crystal & case & functional & remark & integrated IR absorption intensity per cell, polarised along the surface normal [km/mol] \\
\hline
α-cristobalite SiO$_{2}$(101) with a single-silanol density of 4.9 nm⁻² & band of the C-C stretch of CH bonded to two C and Ru (mixed with the bend of CH bonded to two C and Ru; the higher in wavenumber of 2 such; 2 modes per cell) at the reacting site after the step O-H* + RuCp2 → O-Ru(C5H5)* + CpH, computational cell 1.6 nm² in area & r2SCAN+rVV10 & not checked against measurements; the product may have lower forms & 0.6 \\